First-principles data

Q: What does HSE06//r²SCAN+rVV10 give for the removal of one surface atom as GeO(g) on Cl-terminated Si0.5Ge0.5(100)-(2×1) (one Cl per dimer atom) after adsorption of 3.3 O atoms/nm² (1.23 nm² supercell) (remark: not checked against measurements; a rebuilt layer, which a real surface needn't reach; an upper bound; one random arrangement of the alloy)?
A: The ΔE_removal at the most favorable site found, with any ligands drawn from the surface is 4.65 eV.

Task: estimate the rev-vdW-DF2//r²SCAN+rVV10 result for the removal of one surface atom as CuF(g) on initially bare Cu(110), after adsorbing 11.2 F per nm² (0.72 nm² cell) (remark: not checked against measurements; a rebuilt layer, which a real surface needn't reach; an upper bound).
Answer: ΔE_removal at the most favorable site found, with any ligands drawn from the surface 2.91 eV